First-principles data

## B6P5N, 2D sheet
r²SCANh results
ionization energy: 5.5 eV

## Cs2KScH6 (space group Fm-3m)
AM05 results
remark: doubtful: it includes the strain energy of another functional's geometry
formation energy: -0.2 eV/atom

## VWC (space group Pmn2_1)
PET-OMat-S (machine-learned potential) results
formation energy: -0.3 eV/atom

## Cs2NiO2(110) surface (space group I4/mmm), 12.3 Å film
DFT (PBEsol) results
net magnetic moment: 0.4 μB/atom

## α-Zr (space group P63/mmc), (10-10) surface, 16.5 Å film
MEAM (force field) results
surface energy: 2.2 J/m2
observed: Zr (α (hcp), P63/mmc): mean surface energy 1.9 J/m²

## BiSbTe3 (space group P2/m)
PBE+D3(BJ) results
mean spacing of the layers: 10.15 Å

## B2 CoFe(110) surface, 7.9 Å film
DFT (PBE) results
density of states within about 0.2 eV of the Fermi level: 0.619 states/eV per atom
spin polarisation near the Fermi level: -58.55 %
largest spin moment on one atom: 2.905 μB

## TiSiC2 (space group P3m1), neutral Ti-on-Si antisite, 36-atom cell, from the pure elements
MACE-MPA-0 (machine-learned potential) results
formation energy: -0.5 eV

## Sr2PtAgAs2 (space group P-6m2), Au at the Ag position, 1 in 4
DFT (PBE) results
remark: doubtful
density of states within about 0.4 eV of the Fermi level: 0.344 states/eV per atom

## SnSi2C3 (space group P3m1), neutral C on the Si site (site 2 of 2), 24-atom cell, from the pure elements
DFT (PBE) results
formation energy: 4.7 eV

## LiBGeO4 (space group I-4), (100) surface, 11.3 Å film
DFT (PBE) results
ionization energy: 7.2 eV

## ScHfSi (space group P6_3/mmc)
optB88-vdW results
remark: doubtful: it includes the strain energy of another functional's geometry
formation energy: -0.5 eV/atom